Simulation summary

* Ag2HfCl6(0001) in P-31m: rev-vdW-DF2 γ_surf 0.10 J/m^2
* Li2Hf4Tc3(001) in I4/mmm: r²SCAN+rVV10 γ_surf 0.52 J/m^2
* ZnBe2O3(150) in Cmc21: DFT (r2SCAN) γ_surf 1.18 J/m^2
* PtSi51(101) in P1: DFT (r2SCAN) γ_surf 1.59 J/m^2
* BaRhPb(010) in Pnma: DFT-PBE γ_surf 0.56 J/m^2
* CaZrNb2N4(01-18) in R-3m: DFT-PBE γ_surf 1.00 J/m^2
* LuPd2Ge2(101) in I4/mmm: r²SCAN+rVV10 γ_surf 1.52 J/m^2
* PtS-type PtO(110): r²SCAN+rVV10 γ_surf 1.68 J/m^2